Compound, Space group, System, Method, Remark, Result
one additional W atom in normal-density a-SiO2 (bond-switching model), -, "charge state +1, E_F at midgap, averaged over the lowest-energy site of each cell", r²SCAN+rVV10 on r²SCAN geometries, not checked against measurements; the glass is a bond-switching model, E_sol (ref. bulk W) 5.78 eV; insertion energy relative to an isolated W atom -2.58 eV
interstitial Li in amorphous ZrB2, -, "largest-void insertion with ionic relaxation, mean of the per-site values", DFT-r2SCAN, not checked against measurements; a learned potential made the glass, E_sol (ref. bulk Li) 0.31 eV
titanium monosilicide (TiSi), Pnma, Os-on-Ti substitution (OsTi), optB86b-vdW on r²SCAN geometries, not checked against measurements, solution energy of Os relative to bulk Os and bulk Ti 2.13 eV
tungsten (W), Pm-3n, "vacancy-trapped phosphorus, lowest-energy W site, P with 10 W neighbours, energy includes creating the vacancy, referenced to gaseous P2", RPBE on rescaled r²SCAN geometries, not checked against measurements, solution energy without ZPE correction 0.28 eV; solution energy including r2SCAN zero-point energy 0.30 eV
OsAl, Pm-3m, "interstitial P atom (P_i), lowest-energy site, P coordinated by 2 Al and 4 Os, P from PH3 with H2 as by-product", PBEsol on rescaled r²SCAN geometries, not checked against measurements, solution energy without ZPE correction 3.51 eV; solution energy including r2SCAN zero-point energy 3.37 eV
interstitial Mo in amorphous SrTiO3, -, "charge state +5, E_F at midgap, averaged over the lowest-energy site of each cell", HSE06 on r²SCAN geometries, not checked against measurements; a learned potential made the glass, insertion energy relative to an isolated Mo atom -6.41 eV
hafnium diboride (HfB2), P6/mmm, Os-on-B substitution (OsB), optB86b-vdW on r²SCAN geometries, not checked against measurements; may not be converged with the cell's size, solution energy of Os relative to bulk Os and bulk B 6.90 eV
TiC, Fm-3m, "Fe on C's site, rich limits set by the pure elements or spontaneous vacancies, ignoring other compounds", PBEsol on r²SCAN geometries, not checked against measurements, "solution energy of Fe under Ti-rich conditions, relative to bulk Fe 3.78 eV; solution energy of Fe under C-rich conditions, relative to bulk Fe 4.45 eV"